Calculated properties

Within DD-r²SCANH, r-boron monosulfide in R-3m is found to have a theoretical electronic band gap of 3.2 eV. Experimentally, it has an optical gap of 3.1 eV (rhombohedral (r-BS), powder, absorption onset at 400 nm, p-type, UV-vis absorption).

NbW3Al4 in Pm was studied in PBEsol, where its lowest optical phonon frequency at Γ (imaginary shown as negative) equals 75.87 cm-1.